{"formula": "CH3CHCH2* dissociation to CH2CHCH2* + H* at the (211) surface of rhodium", "xc": "RPBE//rev-vdW-DF2", "activation barrier from the adsorbed reactant [eV]": 0.23, "energy of the transition state relative to the gas-phase reactant [eV]": -0.53}
{"formula": "reaction Ru(EtCp)2* → Ru(EtCp)* + (EtCp)* on Ru(10-11)", "xc": "rev-vdW-DF2", "remark": "this method missed its lab check; the saddle is mainly another motion than the bond's breaking", "activation barrier from the adsorbed reactant [eV]": 1.39, "energy of the transition state relative to the gas-phase reactant [eV]": -0.28}
{"formula": "the reaction CH3CHCH* → CH3CCH* + H* on Mo(111)", "xc": "RPBE//rev-vdW-DF2", "activation barrier from the adsorbed reactant [eV]": 0.70}